Compound & Case & Theory & Remark & Result \\
\hline
hydroxylated alpha-Al$_{2}$O$_{3}$ (0001) surface with 15.3 bridging OH groups per square nanometre & reaction O-H* + Ta(NMe2)5 → O-Ta(NMe2)4* + HNMe2 (first ligand exchange), 1.37 nm² surface cell & HSE06-D3(BJ)//r2SCAN+rVV10 & not checked against measurements; other bonds change too & reaction energy from separated reactants to separated products -0.42 eV \\
the reaction TiBr* + H* → Ti* + HBr* on Al-terminated γ-TiAl(110) & - & r2SCAN+rVV10//rev-vdW-DF2 & this method puts whole depositions too far uphill; the energy of spin polarization is rev-vdW-DF2's; the slab's lower magnetic state isn't used & ΔE$_{r}$ (each adsorbed species calculated separately) 2.80 eV \\